Simulation summary

Calculations on Ti2Ag5Au [Cmmm, no. 65] with DFT-r2SCAN (remark: doubtful: the cell and its end members may not have kept one structure) yield a ΔH_mix relative to TiAu3 (I4/mmm) and TiAg3 (I4/mmm) of -17.39 meV atom⁻¹.